Computed values

[DFT (r2SCAN)] Li₆Mg₁₁Y₂ [#166]: highest Γ-point phonon frequency without LO–TO splitting = 428 cm-1, lowest optic-mode frequency ω_opt,min = 68 cm-1, Y vibrational wavenumber (in phase with its own images) = 86 cm-1
[DFT (r2SCAN)] CuBe2Al4 [Cmcm]: highest Γ-point phonon frequency without LO–TO splitting = 518 cm-1, lowest optic-mode frequency ω_opt,min = -50 cm-1
[DFT (r2SCAN)] LaO₈SmTa₂ [#4]: highest Γ-point phonon frequency without LO–TO splitting = 865 cm-1, Raman scattering efficiency of the strongest peak in the 120–400 cm⁻¹ range = 56.1 10⁻⁹ per cm and steradian, integrated intensity of the strongest Raman peak between 120 and 400 cm⁻¹ relative to the whole spectrum = 6 %, total Raman scattering efficiency in the 120–400 cm⁻¹ range (excluding LO modes) = 402.0 10⁻⁹ per cm and steradian
[DFT (r2SCAN)] anatase-type zirconia: highest Γ-point phonon frequency without LO–TO splitting = 618 cm-1, Raman shift of the strongest line from 120 to 400 cm⁻¹ = 168 cm-1, Raman scattering efficiency of the strongest peak in the 120–400 cm⁻¹ range = 258.7 10⁻⁹ per cm and steradian, integrated intensity of the strongest Raman peak between 120 and 400 cm⁻¹ relative to the whole spectrum = 28 %, total Raman scattering efficiency in the 120–400 cm⁻¹ range (excluding LO modes) = 437.6 10⁻⁹ per cm and steradian [experiment: ZrO2 (monoclinic, P21/c): highest zone-centre phonon 757 cm⁻¹ (highest Raman-active mode, Raman spectroscopy)]
[DFT-PBEsol] CsGdS₂ [#194]: highest Γ-point phonon frequency without LO–TO splitting = 272 cm-1, strongest IR peak intensity normalized to the sum of all IR intensities = 78 %, maximum IR mode intensity = 1162 km/mol per formula unit, volume-normalised total infrared band strength = 13.04 km/mol per Å³, position of the strongest IR band = 170 cm-1
[DFT (r2SCAN)] Ga₄Ru₄Sc [#139]: highest Γ-point phonon frequency without LO–TO splitting = 293 cm-1, lowest optic-mode frequency ω_opt,min = -58 cm-1
[DFT (r2SCAN)] B₈DyNi₂Pa [#139]: highest Γ-point phonon frequency without LO–TO splitting = 1122 cm-1, lowest optic-mode frequency ω_opt,min = 110 cm-1, phonon ω_rms = 549 cm-1
[r2SCAN+rVV10] Hf(SeO3)2 [P-3]: highest Γ-point phonon frequency without LO–TO splitting = 943 cm-1, Raman shift of the strongest line from 120 to 400 cm⁻¹ = 292 cm-1, Raman scattering efficiency of the strongest peak in the 120–400 cm⁻¹ range = 232.2 10⁻⁹ per cm and steradian, integrated intensity of the strongest Raman peak between 120 and 400 cm⁻¹ relative to the whole spectrum = 16 %, total Raman scattering efficiency in the 120–400 cm⁻¹ range (excluding LO modes) = 443.5 10⁻⁹ per cm and steradian
[DFT (r2SCAN)] CaErPr₂Zn₂ [#123]: highest Γ-point phonon frequency without LO–TO splitting = 136 cm-1, lowest optic-mode frequency ω_opt,min = 51 cm-1, Ca vibrational wavenumber (in phase with its own images) = 95 cm-1
[DFT (r2SCAN)] AlAu₂Sr [#62]: highest Γ-point phonon frequency without LO–TO splitting = 266 cm-1, lowest optic-mode frequency ω_opt,min = -8 cm-1
[r2SCAN+rVV10] F₆K₂Os [#164]: highest Γ-point phonon frequency without LO–TO splitting = 622 cm-1, position of the strongest IR band = 549 cm-1, strongest IR peak intensity normalized to the sum of all IR intensities = 52 %, maximum IR mode intensity = 869 km/mol per formula unit, volume-normalised total infrared band strength = 13.03 km/mol per Å³